First-principles data

* the reaction Ti(C6H6)2(g) + 14 H2(g) + 2 SiH4(g) → TiSi2(s) + 12 CH4(g): CCSD(T) with measured sublimation enthalpies and rev-vdW-DF2's formation energy of the solid ΔH_rxn(298 K) -13.28 eV
* net reaction CoH(PF3)4 (gas) + 4 N2O (gas) ⟶ Co (solid) + 4 POF3 (gas) + 1/2 H2 (gas) + 4 N2 (gas): ωB97M-V with measured sublimation enthalpies (remark: this method missed its lab check) ΔH_rxn(298 K) -14.47 eV
* reaction Pt(CH3)2(cod)(g) + 10 NH3(g) → Pt(s) + 10 HCN(g) + 19 H2(g), cod: 1,5-cyclooctadiene: ωB97M(2) with measured sublimation enthalpies (remark: the same calculation in ωB97M-V missed its lab check) ΔH_rxn(298 K) 17.78 eV
* reaction Mo(CH2CHCH2)Cp(CO)2(g) + 16/3 O3(g) → Mo(s) + 8 CO2(g) + 2 CO(g) + 5 H2(g): CCSD(T) with measured sublimation enthalpies ΔH_rxn(298 K) -41.57 eV
* reaction Co(iPr-amd)2(g) + 2 SiH4(g) → CoSi2(s) + 2 CH3CH(CH3)NC(CH3)NC(CH3)CH3(g) + 5 H2(g), iPr-amd: N,N'-diisopropylacetamidinate: ωB97M-V with measured sublimation enthalpies and rev-vdW-DF2's formation energy of the solid (remark: this method missed its lab check) ΔH_rxn(298 K) -0.76 eV
* reaction WO2Cl2(g) + 1/2 CH3CH2OH(g) → W(s) + CO2(g) + 2 HCl(g) + 1/2 H2O(g): CCSD(T) with measured sublimation enthalpies ΔH_rxn(298 K) 1.39 eV
* reaction Ir(hfac)(CO)2(g) + 15/2 N2O(g) → Ir(s) + 5/2 CF2O(g) + 9/2 CO2(g) + 15/2 N2(g) + HF(g), hfac: hexafluoroacetylacetonate: CCSD(T) with measured sublimation enthalpies ΔH_rxn(298 K) -23.80 eV
* reaction 1/2 [Cu(iPr-amd)]2(g) + 1/2 Al(CH3)3(g) → Cu(s) + 1/2 Al(iPr-amd)(CH3)2(g) + 1/2 HiPr-amd(g) + 1/4 C2H4(g), HiPr-amd: N,N'-diisopropylacetamidine, iPr-amd: N,N'-diisopropylacetamidinate: ωB97M(2) with measured sublimation enthalpies (remark: the same calculation in ωB97M-V missed its lab check) ΔH_rxn(298 K) -0.70 eV
* the reaction Rh(hfac)(CO)2(g) + 10 H2O(g) → Rh(s) + 7 CO2(g) + 15/2 H2(g) + 6 HF(g), hfac: hexafluoroacetylacetonate: ωB97M-V with measured sublimation enthalpies (remark: this method missed its lab check) ΔH_rxn(298 K) -0.82 eV
* reaction 6 Al(N(CH3)2)3(g) + 1/2 [ScI3]2(g) → Al3Sc(s) + 3 AlI(g) + 18 CH3NCH2(g) + 9 H2(g): CCSD(T) with measured sublimation enthalpies and rev-vdW-DF2's formation energy of the solid ΔH_rxn(298 K) 29.38 eV
* the reaction MoCl5(g) + 13/3 SiH3Cl(g) → MoSi2(s) + 7/3 SiCl4(g) + 13/2 H2(g): ωB97M-V with measured sublimation enthalpies and rev-vdW-DF2's formation energy of the solid (remark: this method missed its lab check) ΔH_rxn(298 K) -7.03 eV
* reaction NiCp(NO)(g) + 5 H2O(g) → Ni(s) + 5 CO(g) + 15/2 H2(g) + NO(g): ωB97M(2) with measured sublimation enthalpies (remark: the same calculation in ωB97M-V missed its lab check) ΔH_rxn(298 K) 6.67 eV